CCO adsorbate on Ru(101̄5)
functional: optB88-vdW//rev-vdW-DF2
remark: the same calculation in rev-vdW-DF2 missed its lab check
reaction energy to form it from the gases CH₄, H₂O and H₂: 2.15 eV

the reaction SiI2CH3* → SiICH3* + I* on Si-terminated tetragonal MoSi2(112)
functional: harmonic transition-state theory on r²SCAN+rVV10//rev-vdW-DF2
remark: the same calculation in rev-vdW-DF2 missed its lab check on barriers
decadic logarithm of the forward rate coefficient in s⁻¹ at 200 °C: 7.6
decadic logarithm of the forward rate coefficient in s⁻¹ at 300 °C: 8.4
decadic logarithm of the forward rate coefficient in s⁻¹ at 400 °C: 9.0
log10 of the backward rate constant in site⁻¹ s⁻¹ at 300 °C and unit coverages: 4.5

host-network oxygen near the interface of a-InGaZnO₄ covered by a-HfO₂, 1.4 Å into the amorphous InGaZnO4 from interface 1, total charge +1, reaction: O-H → H on another O, sought towards the channel's middle
functional: r²SCAN + harmonic transition-state theory
remark: one path at one site in one model; the products have a lower arrangement; only H's modes are counted, with one too many at the saddle; no tunnelling; not checked against measurements
reverse H/D kinetic isotope effect at 125 °C: 1.6
reverse H/D kinetic isotope effect at 400 °C: 1.2

monoclinic (P21/c) HfO2 with Ti on 6.25% of the cation sites, clamped to the polar phase's (001) plane at -3% biaxial strain, in its own lowest orientation, one quasi-random Hf30Ti2O64 cell
functional: LDA
remark: not checked against measurements
min(a_pc, b_pc, c_pc): 4.809 Å
b_pc (a_pc ≤ b_pc ≤ c_pc): 5.015 Å
longest edge of the pseudocubic cell: 5.323 Å

MoCl₅···HN(CH₃)₂ reactant complex on the gas-phase protonolysis pathway to Mo(N(CH₃)₂)Cl₄ + HCl, in the doublet electronic state
functional: ωB97M-V//ωB97X-D3(BJ)
remark: not checked against measurements
relative enthalpy at 298 K (vs. separated reactants): -117.4 kJ mol⁻¹

a Ge dangling bond (backed by two Si and one Ge) near the interface of SiO2 on relaxed Si0.5Ge0.5(001), 0.9 Å into the Si0.5Ge0.5 from interface 1, total charge 0, reaction: Ge• + HF → Ge-F + H
functional: LC-ωPBE + transition-state theory with a kT/h prefactor
remark: one path at one site in one model; the released atom ends up bonded, not free; not checked against measurements
log10(k_f/s⁻¹) with zero-point energy correction at 125 °C: -4.9
log10(k_f/s⁻¹) with zero-point energy correction at 400 °C: 2.6

•Ga≡N3 defect near the Si₃N₄/GaN(11̄00) interface, 0.7 Å into the GaN from interface 1, total charge 0, reaction: Ga• + H2 → Ga-H + H
functional: LC-ωPBE
remark: one path at one site in one model; the end was held apart, and is no minimum; not checked against measurements
final-state energy on the reaction path, measured from the unreacted neutral dangling bond and isolated H₂: 1.54 eV

gaseous NbO⁺, triplet, cation of: niobium monoxide
functional: ωB97X-D3(BJ)
R_Nb–O: 1.636 Å

amorphous Al2O3 with 7.2 OH per nm², reaction O-H* + Mo(NtBu)2(NMe2)2 → O-Mo(NtBu)2(NMe2)* + HNMe2 (Mo(NtBu)2(NMe2)2 = bis(tert-butylimido)bis(dimethylamido)molybdenum) at a full inhibitor layer of aniline (bound by aniline + OH* → C6H6N* + H2O; 4.5 per nm²), 1.11 nm² cell, gas at 10 Pa
functional: transition-state theory on r²SCAN+rVV10
remark: not checked against measurements; a surface atom is drawn up, over an unknown barrier; crowded by its periodic images; from a constrained structure, not a true saddle; one patch of a glass that a learned potential made; the final products' energy is unknown; the slab has a lower form; with estimated vibrations
log10 of the site-normalised net rate (s⁻¹) at 150 °C, parallel reactions not considered: -120.3
log10 of the site-normalised net rate (s⁻¹) at 250 °C, parallel reactions not considered: -98.4
log10 of the site-normalised net rate (s⁻¹) at 350 °C, parallel reactions not considered: -83.5

amorphous phase of TiO₂, one Ne atom, static, min.-energy site, 1 cell, d(center–nearest atom) = 2.58 Å in pristine glass, min. contact d(Ne···O) = 2.65 Å
functional: r²SCAN+rVV10
remark: a learned potential made the glass
harmonic vibrational frequency of the guest's highest mode with the glass atoms frozen: 160 cm^-1
2nd highest guest harmonic frequency in the frozen-host approximation: 150 cm^-1
guest harm. vib. freq. (3rd highest, glass fixed): 50 cm^-1

gas-phase dissociative electron attachment e⁻ + SiMe3(OH) → SiMe2(OH)⁻ + CH3
functional: PBE0-D3(BJ)//ωB97X-D3(BJ)
remark: not checked against measurements
thermodynamic threshold energy at 0 K: 3.04 eV

hydroxylated m-HfO₂(1̄11), OH_t = 2.3 nm⁻² and OH_br = 2.3 nm⁻² (t = terminal, br = bridging), reaction O-H* + GaEt3 → O-GaEt2* + C2H6 (first ligand exchange), 1.31 nm² surface cell
functional: transition-state theory on HSE06-D3(BJ)//r²SCAN+rVV10
remark: r2SCAN+rVV10 missed its lab check on barriers; a higher saddle may lie on the way; other bonds change too
log10 k (s⁻¹) for barrier crossing from the adsorbed state, 100 °C: 3.0
log10 k (s⁻¹) for barrier crossing from the adsorbed state, 200 °C: 5.0
log10 k (s⁻¹) for barrier crossing from the adsorbed state, 300 °C: 6.4
log10 k (s⁻¹) for barrier crossing from the adsorbed state, 400 °C: 7.3

substitutional fluorine impurity (F_O) in amorphous In-Ga-Zn-O of composition In:Ga:Zn = 2:1:2, O site with Zn–O = 2.01 Å and In–O = 2.08, 2.19, 2.24 Å before defect formation, E_F = E_CBM, chemical potentials from ½F₂ and ½O₂
functional: HSE06
remark: a learned potential made the glass; not checked against measurements; one site in one model; the ion has left its site, so it's more like an interstitial near a neutral vacancy
formation energy at charge -1: 0.50 eV

dissociation of adsorbed SiH₃F into adsorbed SiH₂F and H on Mo(111)
functional: RPBE//rev-vdW-DF2
remark: not checked against measurements
ΔE of reaction with adsorbates at infinite separation: -1.43 eV

SO₂⁻ + O dissociation channel of electron attachment to an isolated SO₃ molecule
functional: r²SCAN-D4//ωB97X-D3(BJ)
remark: not checked against measurements
thermodynamic threshold energy at 0 K: 2.44 eV

Σ37 (743)[-111] symmetric tilt grain boundary in fcc Al
functional: RPBE
remark: the same calculation in r2SCAN missed its lab check
grain boundary energy: 0.479 J/m²

amorphous oxide with a metal composition of In:Ga:Zn = 1:1:2, O atom (bonded to 1 In, 1 Ga and 1 Zn; 3.02 Å from the defect) at interstitial H (charge -1; as H on metal; nearest metals Zn at 1.7 Å, Zn at 1.8 Å, Ga at 2.2 Å, Zn at 2.9 Å and Zn at 3.1 Å)
functional: r2SCAN
remark: not checked against measurements; a learned potential made the glass; usually not the lowest form at this charge; includes a lasting rearrangement of the glass; without the cell's charged background, about 0.2 eV higher per unit of positive charge; with the core hole its sign may differ
initial-state ΔBE(O 1s) vs. the O mean in the defect-free film: -0.65 eV
initial-state O 1s core-level binding energy shift relative to the same atom in the defect-free structure: 0.08 eV

SiH₃I(a) → SiH₂I(a) + H(a) step on the C49-TiSi₂(021) slab terminated by Si (bulk cell with a < c < b)
functional: rev-vdW-DF2
remark: not checked against measurements
ΔE of reaction with adsorbates at infinite separation: -1.12 eV

wurtzite AlN with Zn on 8.33% of the cation sites and Hf on 8.33% of the cation sites, (0001) film at -3% biaxial strain, one quasi-random Al40Zn4Hf4N48 cell
functional: r²SCAN+rVV10
remark: not checked against measurements
longitudinal sound velocity v_33^D: 9.61 km/s

gas-phase oxidative addition Ru(chd)(CO)2 + HCl → RuH(chd)Cl(CO)2, chd: 1,3-cyclohexadiene
functional: ωB97X-D3(BJ)
remark: the path may end in a higher isomer of the product
chlorine–hydrogen distance across the broken bond in the product: 3.95 Å
Mayer bond order (MBO) of the cleaved Cl–H bond in the product: 0.03
length of the new ruthenium–chlorine bond in the reaction product: 2.45 Å
Ru-Cl Mayer BO (bond formed, product): 0.80
length of the new ruthenium–hydrogen bond in the reaction product: 1.59 Å
Ru-H Mayer BO (bond formed, product): 0.79

gaseous SiH2Me, name: dihydrido(methyl)silicon
functional: CCSD(T)//ωB97X-D3(BJ)
remark: not checked against measurements
vertical ionization potential: 8.20 eV
adiabatic IP: 7.36 eV
vertical EA: 0.59 eV
vertical detachment energy of the anion: 1.63 eV

amorphous oxide with a metal composition of In:Ga:Zn = 2:1:1, O atom (bonded to 1 In, 1 Ga and 1 Zn; 2.99 Å from the defect) at an O vacancy (charge +2; the missing O was bonded to 1 In, 1 Ga and 2 Zn; nearest metals Zn at 1.9 Å, In at 2.4 Å, Zn at 2.8 Å, Ga at 2.8 Å and Ga at 3.6 Å)
functional: LAK on r²SCAN geometries
remark: such values missed their lab check; a learned potential made the glass; includes a lasting rearrangement of the glass
¹⁷O quadrupolar coupling constant C_Q: 5.12 MHz

zinc-blende GaAs (F-43m), Mo on Ga's site, charge -1, no free-carrier scattering, 1e20 defects/cm³
functional: HSE06 (partly with r²SCAN force constants) + T-matrix and Boltzmann transport
remark: the same calculation in r2SCAN missed its lab check on dopants that give free carriers; the defect's scattering is probably a little low; the change in the bonds probably reaches beyond the atoms calculated; from a small supercell, whose images affect the defect strongly
phonon thermal conductivity at room temperature with mean free paths limited to 20 nm by boundary scattering: 6.72 W/mK
phonon thermal conductivity at room temperature with mean free paths limited to 100 nm by boundary scattering: 14.6 W/mK
phonon thermal conductivity at room temperature with mean free paths limited to 1000 nm by boundary scattering: 27.3 W/mK

Zn on Ta's site in amorphous TaC, mean over sites
functional: RPBE on r²SCAN geometries
remark: not checked against measurements; a learned potential made the glass; some hops differ from the host atom's; only 1 site gave a value; sites were chosen for an easy hop of the host's atom
binding energy of the solute–V_Ta pair at neighbouring sites (positive = bound): 0.42 eV